Computed values

Mg3TiRh4 [P4/mmm]; HSE; DOS within ~0.4 eV of E_F: 0.313 states/eV per atom